DFT results

LAK on r2SCAN geometries gives an In atom (bonded to 5 O; 3.06 Å from the defect) at interstitial H (charge +1; as a hydroxyl; nearest metals Ga at 2.3 Å, Ga at 2.6 Å, In at 2.8 Å, In at 3.1 Å and In at 3.1 Å) in amorphous InGaZnO4 (cooled at 3 K/ps) (remark: such values missed their lab check, which had only other elements; a learned potential made the glass; the sign means little, as η is near 1) a quadrupole coupling constant C_Q of ¹¹⁵In of 195 MHz.